Simulation summary

| compound | system | method | remark | result |
|---|---|---|---|---|
| non-crystalline SiO2 of normal mass density from a bond-switching simulation | reaction Si-O + NH3 → Si-NH2 + H-O of one molecule with one Si-O bond, single 1.63 Å bond picked for low TS energy, attacked Si 4-fold coordinated by O, leaving O 2-fold coordinated by Si, bond angle at that O 133° | r²SCAN+rVV10 | not checked against measurements; the glass is a bond-switching model; other bonds change too | energy of the molecule beside the bond before it reacts (relative to the free gas and the empty glass) -0.57 eV |
| surface reaction RhO(acac)(ads) → Rh(acac)(ads) + O(ads) on Rh(111) | acac: acetylacetonate | optB88-vdW//rev-vdW-DF2 | this method puts whole depositions too far uphill | reaction energy (each species adsorbed separately) 0.30 eV |